Computed values

Si (elemental silicon), nearest-neighbor Al_Si–Ga_Si pair, charge -1, spin 1/2, about C3v symmetry, nucleus: Si with 4 Si at 2.35 to 2.36 Å, 3.71 Å from the atom with the most spin, mean of 3 alike by r2SCAN on HSE06 geometries → net unpaired spin inside the atomic Voronoi polyhedron 0.032 electrons